First-principles data

[PBEsol] Ni3AgSn2Sb(010) surface [Cm], film thickness 4.1 Å: work function Φ = 4.48 eV